Simulation summary

Compound; Space group; Case; Method; Ionization energy [eV]
Ag2S3 (silver sulfide); Fdd2; (100) slab, 12.0 Å film; r2SCAN+D3(BJ)-ATM; 5.58